Computed values

Task: estimate the r²SCAN+D3(BJ)-ATM result for an atomically thin sheet of WMoS3Se (space group No. 8) (1 monolayer) (remark: doubtful).
Answer: E_vac − E_CBM 4.33 eV

Task: estimate the HSE06 hybrid DFT result for Ca substituting for Hg in stannite-type Cu2HgGeS4 (1 of 4 replaced).
Answer: calculated widest DOS gap near the Fermi level EF 1.196 eV and calculated electronic gap between occupied and empty levels 1.196 eV
When undoped Cu2HgGeS4 (high-temperature orthorhombic, Pmn21) is measured, the band gap is 1.6 eV.

Q: What does GGA-PBEsol give for Ir substituting for Ge in stannite Cu2ZnGeSe4 (space group I-42m) (1 in 4)?
A: The substitution energy is 1.81 eV.

Task: estimate the PBEsol+SOC result for intermetallic Co2Pt2Ni5 (space group No. 12).
Answer: DOS within ~0.4 eV of EF 1.357 states/eV per atom, largest atomic spin magnetic moment 1.799 μB and magnitude of the largest atomic orbital magnetic moment 0.082 μB

Task: estimate the PET-OMAD-S (machine-learned potential) result for CsNa2Bi (space group P-3m1) (remark: without LO-TO splitting).
Answer: ω_max(Γ) 159 cm^-1

Task: estimate the HISS result for the palladium selenide Pd3Se4 (space group No. 12).
Answer: volume per atom 19.5 Å3/atom

Q: What does HSE06 hybrid DFT give for the (010) surface of strontium hafnium telluride Sr2HfTe4 (space group No. 55) (13.1-Å-thick slab)?
A: The surface energy is 0.46 J/m².

Task: estimate the HSE12s result for the (110) surface of intermetallic ScAuAg (space group No. 123) (7.4-Å-thick slab).
Answer: calculated VBM–CBM gap 0.00 eV

Q: What does GGA-PBEsol give for intermetallic Sc6CuAuAl4 (space group No. 139)?
A: The DOS within ~0.4 eV of EF is 0.711 states/eV per atom, the Hill-averaged shear modulus GH is 41.51 GPa, the Young's modulus (Voigt–Reuss–Hill average) is 107.7 GPa, the max. Γ phonon freq. (computed cell) is 334.7 cm^-1, the Poisson's ratio (Voigt–Reuss–Hill average) is 0.298 and the longitudinal wave velocity of the polycrystalline aggregate is 5.496 km/s.

Task: estimate the mTASK result for In substituting for Zn in MgZnSi2O6 (space group No. 15) (1 of 4 replaced).
Answer: total spin moment per cell 1 μB and largest atomic spin magnetic moment 0.445 μB

Q: What does r2SCAN meta-GGA give for the (100) surface of europium chromium oxide EuCrO3 (space group No. 62) (8.1-Å-thick slab) (remark: not the ground state)?
A: The work function is 4.72 eV.

Task: estimate the GGA-PBEsol result for the (10-10) surface of intermetallic ZrNi2Sn (space group No. 194) (7.3-Å-thick slab).
Answer: surface energy 2.29 J/m²

Task: estimate the rMS-RPBEl result for the (100) surface of Ti5As2S (space group No. 55) (10.2-Å-thick slab) (remark: doubtful: it includes the strain energy of another functional's geometry).
Answer: surface energy 1.92 J/m²

Q: What does r²SCAN+D3(BJ)-ATM give for the (10-10) surface of BaO (space group P63/mmc) (11.7 Å film)?
A: The ionization potential (IP) is 2.89 eV.
In experiments on BaO (Fm-3m), the ionisation energy is 5 eV (photoemission threshold).

Task: estimate the LDA (VWN) result for a film, in (100) orientation, of intermetallic NbPt (around 9 Å in thickness).
Answer: DOS within ~0.2 eV of EF 1.032 states/eV per atom

Q: What does r²SCAN+D3(BJ) give for Sn substituting for Sb in BiSbAs2 (space group No. 160) (1 of 7 replaced)?
A: The DOS within ~0.4 eV of EF is 0.162 states/eV per atom.

Task: estimate the SCAN+rVV10 result for a neutral Br vacancy (site 2 of 2) in Na2CdSnBr6 (space group R3) (30-atom cell).
Answer: total spin moment per cell 1 μB and largest atomic spin magnetic moment 0.306 μB

Q: What does r²SCAN+rVV10+SOC give for the (001) surface of hafnium titanium nitride Hf2Ti2N3 (space group No. 12) (5.1-Å-thick slab)?
A: The work function is 3.66 eV.

Q: What does MVS give for Al substituting for Sn (site 2 of 2) in intermetallic ScRu4Sn3 (space group No. 139) (1 of 12 replaced)?
A: The DOS within ~0.4 eV of EF is 0.360 states/eV per atom.

Task: estimate the HSE06+D3 result for Sb substituting for Se in SeO2 (space group P212121) (1 in 8).
Answer: length of lattice vector a 4.257 Å, b-axis lattice constant 5.254 Å, c lattice constant 8.164 Å, average distance from the dopant site to its 3 nearest neighbors 2.005 Å and ΔV_atom/V_atom 0.331 %

Q: What does r2SCAN meta-GGA give for a neutral Pd-site vacancy in intermetallic BaPd2Al9 (space group No. 191) (relative to the pure elements, supercell of 24 atoms)?
A: The ΔEf is 2.11 eV.

Task: estimate the r2SCAN meta-GGA result for Sc substituting for Mg in MgMoN2 (space group P63/mmc) (12.5% Sc).
Answer: length of lattice vector a 2.931 Å, c lattice constant 10.51 Å, average distance from the dopant site to its 6 nearest neighbors 2.169 Å and ΔV_atom/V_atom 1.330 %

Task: estimate the r2SCAN meta-GGA result for Sr2AlO3H (space group No. 107).
Answer: length of lattice vector a 3.755 Å and c lattice constant 12.84 Å

Task: estimate the GGA-PBEsol result for the indium gallium aluminum selenide InGa2AlSe6 (space group No. 15).
Answer: volume per atom 23.7 Å3/atom